Within B3LYP-D4/C-PCM, the second intermediate in Ge–O bond cleavage of Ge(OH)3-OGe(OH)3 (GeO2 cluster model) by HF in water (2 further explicit waters, etchant at 1 mol/L, associative path; at this point: adduct) is found to have a length of the Ge–O bond to the leaving group of 2.014 angstrom, a length of the new Ge-F bond of 1.837 angstrom and an angle between the newly formed bond and the leaving-group bond of 179 deg.